Crystal & Symmetry & Theory & Result \\
\hline
Li$_4$Ho$_3$TmS$_8$ & R-3m, rhombohedral & r²SCAN & d$_{NN}$(Tm–S) 2.70 Å; d$_{NN}$(Ho–S) 2.71 Å; d$_{NN}$(Li–S) 2.72 Å \\
MgAl2Te4 & I-42m & r²SCAN+rVV10 & d$_{NN}$(Al–Te) 2.64 Å; d$_{NN}$(Mg–Te) 2.78 Å \\
Fe$_2$CoPt$_4$Cu & P4mm, tetragonal & r²SCAN & d$_{NN}$(Co–Pt) 2.62 Å; d$_{NN}$(Fe–Pt) 2.65 Å; d$_{NN}$(Pt–Cu) 2.65 Å \\
HfRhPdCu & Pmmm & r²SCAN & d$_{NN}$(Hf–Rh) 2.68 Å; d$_{NN}$(Pd–Cu) 2.68 Å \\